First-principles data

Crystal  Space group  System  Method  Surface energy per unit area [J/m2]
GaBN₂ (112̄0)  No. 160  thickness t = 4.3 Å  DFT (PBEsol)  1.4